Calculated properties

Within a collision-limit estimate on ωB97M-V//PBE0-D3(BJ), the gas-phase reaction ScCp2(NiPr2) → ScCp2 + NiPr2 (remark: not checked against measurements) is found to have a log10 of an upper bound on the high-pressure rate constant in s⁻¹ (200 °C) of -11.2, a log10 of an upper bound on the high-pressure rate constant in s⁻¹ (300 °C) of -5.6 and a log10 of an upper bound on the high-pressure rate constant in s⁻¹ (400 °C) of -1.6.

Within HISS, oxygen vacancy with 2 incorporated hydrogen atoms near the interface of amorphous Al2O3 on amorphous InGaZnO4 (at a depth of 5.1 Å in amorphous Al2O3 from interface 2) (remark: one site in one model; includes a wider rearrangement of the stack; a lower structure may be missing; the passivant doesn't stay bonded at the defect; an unsure charge correction; not checked against measurements) is found to have a binding energy (positive if bound) relative to 2 free H atoms (Fermi level at the VBM of amorphous InGaZnO4) of 11.63 eV and a binding energy (positive if bound) relative to 2 free H atoms (Fermi level at mid-gap of amorphous InGaZnO4) of 8.08 eV.

Within rev-vdW-DF2, NH on Mo(321) (lateral cell area: 1.11 nm²) is found to have a work function (0.9 per nm²) of 4.28 eV, a mean Bader charge per adsorbate (0.9 per nm²) of -0.95 e, a work function (3.6 per nm²) of 3.76 eV, a mean Bader charge per adsorbate (3.6 per nm²) of -0.95 e, a work function (5.4 per nm²) of 3.40 eV and a mean Bader charge per adsorbate (5.4 per nm²) of -0.95 e.

Within r²SCAN+rVV10, the band of the antisymmetric Si-C stretch of CH3 bonded to Si (mixed with the rock of CH3 bonded to Si; 2 modes per cell) at the reacting site after the step O-H* + SiMe3(NMe2) → O-SiMe3* + HNMe2 on amorphous Al2O3 with a surface OH density of 7.2 nm⁻² (A_cell = 1.1 nm²) (remark: such values missed their lab check in r2SCAN+rVV10; one small patch, and a learned potential made the glass; the product may have lower forms) is found to have a harmonic wavenumber of the band's lowest mode of 679 cm-1 and a harmonic wavenumber of the band's highest mode of 685 cm-1.

Within RPBE//r²SCAN+rVV10, the etch step (*O)SiF3 + ClF3(g) → *OClF2 + SiF4(g) (ClF3 breaking the last Si-O back bond; once the site has reacted with 1 HF) on a-SiO2 surface at a coverage of 4.1 F nm⁻² (four-coordinate Si site, Si-F = 1.56/1.57/1.57 Å and Si-O = 1.61 Å in the initial state, 1.61 Å bond dissociates, 1.45 nm² periodic cell) (remark: r2SCAN+rVV10 missed its lab check on barriers; a lower path may exist; one patch of a glass that a learned potential made; one site of one small amorphous model; the surface is metastable, as it has a lower form) is found to have an activation barrier (from the adsorbed state) of 0.73 eV, a transition-state energy (relative to the separated reactants) of 0.99 eV and an overall barrier (largest rise from any state to a later one, desorption included) of 0.99 eV.

An H atom (of a hydroxyl; nearest O at 1.003 and 1.65 Å; its O has In at 2.25 Å (which has 6 O), Ga at 2.28 Å (5 O), In at 2.29 Å (4 O)) at interstitial H (charge -1; as a hydroxyl; nearest metals In at 2.6 Å, In at 2.6 Å, In at 2.7 Å, Ga at 2.8 Å and Ga at 2.9 Å) in In-Ga-O in the amorphous phase (In:Ga at. ratio 3:1) was studied in HSE06 on r²SCAN geometries (remark: such values missed their lab check, which had only other elements; a learned potential made the glass; it may ionize in a larger cell; metals trap two of the electrons, and in HSE06 such forms are almost never as stable as charge +1), where its quadrupole coupling C_Q of ²H equals 0.186 MHz and its field-gradient asymmetry η equals 0.06.

An O atom (bonded to 3 Al at 1.77 to 1.90 Å; 2.4 Å from the defect's centre; 4.1 Å into the amorphous Al2O3 from the electrode's outer plane) at an O vacancy (3.8 Å into the amorphous Al2O3 from the electrode's outer plane) in a stack of amorphous Al2O3 layer between (001)-oriented TiN electrodes with an additional 5.2 oxygen atoms per square nanometre was studied in PBEsol ΔSCF on r²SCAN geometries (remark: atoms' shifts narrowly missed their lab check; one small model of the interface; the stack has a lower, rebuilt form; the oxide's binding energies are probably too high), where its core-level O 1s binding energy (from the Fermi level, calibrated to one measured line) equals 531.66 eV.

The Li–F complex (Li_Zn–F_i) in indium gallium zinc oxide (space group P2/m, No. 10) (cation-ordered cell, minimum-energy defect configuration for every charge state) was studied in HSE06 hybrid DFT (remark: the pair may not be bound; not checked against measurements), where its transition level above valence band (-1/-2) equals 1.53 eV, its pressure coefficient of the transition level's height above the valence band (-1/-2) equals -10 meV/GPa and its pressure coefficient of the transition level's depth below the conduction band (-1/-2) equals 33 meV/GPa.

Within r2SCAN meta-GGA, tetragonal (P42/nmc) Hf0.5Zr0.5O2 with Sr on 6.25% of the cation sites and compensating vacancies on 3.12% of the O sites (clamped to the polar phase's (111) plane at +2% biaxial strain, in its own lowest orientation, one quasi-random Hf15Zr15Sr2O62 cell) (remark: not checked against measurements; the tetragonal cell is distorted, and is tetragonal only on average) is found to have a shortest edge of the pseudocubic cell of 5.127 Å, a middle edge of the pseudocubic cell of 5.197 Å and a longest edge of the pseudocubic cell of 5.205 Å.

the reaction W(CH2)(CH3)* → W(CH3)* + CH2* on W(110) was studied in rev-vdW-DF2 (remark: this method puts whole depositions too far uphill), where its reaction energy (each species adsorbed separately) equals 0.05 eV.

The reaction Hf(NMe2)4 → C8H23HfN4* + H* (by C-H scission; Hf(NMe2)4 = tetrakis(dimethylamido)hafnium) at a full inhibitor layer of (dimethylamino)dimethyl(octyl)silane (bound by SiMe2(nOct)(NMe2) → SiC12H28N* + ½ H2; 1.3 per nm²) on bare Cu(111) (1.48 nm² cell) was studied in optB88-vdW//r²SCAN+rVV10 (remark: not checked against measurements; an unconfirmed saddle; the inhibitors move aside, over an unknown barrier), where its transition-state energy (relative to the separated reactants) equals 0.28 eV and its activation barrier (from the adsorbed state) equals 1.28 eV.

The reaction O-H* + MoCl5 → O-MoCl4* + HCl at a full inhibitor layer of ethanol (bound by EtOH + OH* → C2H5O* + H2O; 5.9 per nm²), less one molecule per cell, on amorphous HfO2 with 6.7 OH per nm² (1.19 nm² cell) was studied in HSE06-D3(BJ)//r²SCAN+rVV10 (remark: not checked against measurements; from a constrained structure, not a true saddle; its electronic state is in doubt; one patch of a glass that a learned potential made), where its activation barrier (from the adsorbed state) equals 0.19 eV.